First-principles data

According to r²SCAN, NbPt (P4/mmm) (remark: without LO-TO splitting) has a highest-frequency Γ mode without LO–TO splitting of 189 cm-1.
According to HSE, Ta2Nb2C3 (R3m) has a DOS near E_F (about ±0.2 eV) of 0.158 states/eV per atom.